We ran DFT (r2SCAN) on a (100) slab of aluminium nitride (AlN) (F-43m) (asymmetric N/Al-terminated (1×1) slab, 19.7 Å thick, cut across a 1.09 Å interlayer gap and relaxed) (remark: may depend on the slab's thickness) and found that its vacuum work function (on the side cut with N outermost) is 7.0 eV and its vacuum work function (on the side cut with Al outermost) is 5.2 eV.
We ran LDA on rescaled PBEsol geometries on a (332) slab of titanium(III) nitride (TiN) (Fm-3m) (bulk-terminated steps on Ti-terminated (111) terraces, second most stable edge termination in PBEsol at chemical potentials midway between the elemental limits, lowest-coordinated atom Ti (CN = 2), N deficit of 0.33 per step period versus bulk plus terraces) (remark: not checked against measurements) and found that its vacuum work function is 4.4 eV. In experiments on TiN (Fm-3m), the work function is 4.7 eV.
When the (301) surface of Co (Fm-3m) (unreconstructed, vicinal to (100)) is calculated with r2SCAN+rVV10 on rescaled PBEsol geometries (remark: not checked against measurements), the vacuum work function is 4.3 eV. Measurements on Co (fcc, Fm-3m) find a work function of 5 eV.
When the (001) surface of RuO2 (P42/mnm) (rutile-type structure, 15.5 Å slab, relaxed in the 1×1 cell, cut between atomic planes 1.55 Å apart, with Ru and O outermost on both sides) is calculated with DFT (r2SCAN), the vacuum work function is 4.4 eV. As measured, RuO2 (P42/mnm) has a work function of 4.95 eV (uniformly oxidised above 600 C).